Q: What does r2SCAN meta-GGA give for trigonal SrPdV2O8 (P-3m1)?
A: The average volume per atom is 14.7 Å³/atom.